DD-PBE0 on HSE06 geometries predicts that a defect pair of a substitutional zirconium impurity at the hafnium site and nitrogen at an interstitial site (Zr_Hf–N_i) in monoclinic hafnia (charge +2, spin 1/2, about C1 symmetry, nucleus: O with 1 N at 1.36 Å and 3 Hf at 2.24 to 2.43 Å, 1.36 Å from the atom with the most spin) has an a_iso(¹⁷O) of -13.5 MHz, an anisotropic part b of the ¹⁷O hyperfine interaction (A∥ = a_iso + 2b) of -22.1 MHz, a quadrupolar coupling constant χ of oxygen-17 of -11.9 MHz and an integrated spin magnetization in the atom's Voronoi volume of 0.114 electrons.